CuCo7As16O48 in C2/m by r2SCAN+U -> V/N 9.9 Å3/atom